DFT results

compound & space group & system & functional & remark & surface energy γ [J m⁻²] \\
\hline
I1 Se15 Zn16 (010) surface & Cm & - & DFT-r2SCAN & - & 0.2 \\
Li9 Pd3 Sr1 (001) surface & C2/m & - & r²SCAN+rVV10 & - & 0.6 \\
Na1 Pd6 Si4 (202̄1) surface & P6̄m2 & - & DFT-r2SCAN & - & 1.1 \\
Ga2 Mn3 O8 (100) surface & C2/m & - & r²SCAN+U+rVV10 & - & 1.3 \\
C1 Ga1 Ti3 (150) surface & Cmcm & - & DFT-PBEsol & - & 2.3 \\
Al1 O1 Ti3 (001) surface & Cmcm & - & DFT-r2SCAN & - & 1.9 \\
Cu1 Ni1 Sc1 (101) surface & Imma & no spin & DFT-r2SCAN & - & 1.8 \\
Cu15ZnAl4 & P4/mmm & (113) surface & DFT-r2SCAN & - & 1.6 \\
Be2 In1 Zr2 (201) surface & P4/mbm & - & DFT-r2SCAN & - & 1.9 \\
Y17InIr6O36 & P1 & (120) surface & DFT-r2SCAN & may be polar & 1.6 \\
Bi2 O2 S3 Sr2 (311̄) surface & C2/m & - & DFT-r2SCAN & - & 0.4 \\
Ca5 Ge1 La1 N2 Sb1 (110) surface & Pmmm & - & DFT-r2SCAN & - & 1.0 \\
Ca1 Pt4 Si4 Y1 (100) surface & P4mm & - & DFT-r2SCAN & - & 1.3 \\
B2 Fe5 Si1 (111) surface & I4/mcm & - & DFT-r2SCAN & - & 2.5 \\
Cu3 Mg1 (102) surface & Pmmn & - & DFT-r2SCAN & - & 1.4 \\
Ga1 In1 Mg1 O4 (211) surface & P4₁22 & - & DFT-r2SCAN & may be polar & 1.6 \\
Al1 O1 Ti2 (202̄1) surface & P6₃/mmc & - & DFT-r2SCAN & - & 1.7 \\
Sb3 Y3 Zr2 (101̄1) surface & P6₃/mcm & - & r²SCAN+rVV10 & - & 1.5 \\
Zr5GaSn3 & P63/mcm & (10-10) surface & DFT-r2SCAN & - & 1.4 \\
Cu2 Te3 Tl1 (133̄) surface & Cc & - & r²SCAN+rVV10 & - & 0.5 \\
Ti3 Zn1 (0001) surface & P6₃/mmc & - & DFT-r2SCAN & - & 2.0 \\
CaAg2Te2 & P-3m1 & (0001) surface & r²SCAN+rVV10 & - & 0.5 \\
B4 Ba4 Ca1 Li1 O28 Si8 (101̄) surface & Cm & - & DFT-r2SCAN & - & 0.9 \\
Cl2 Gd1 H1 (201̄) surface & P2₁/m & - & r²SCAN+rVV10 & - & 0.2 \\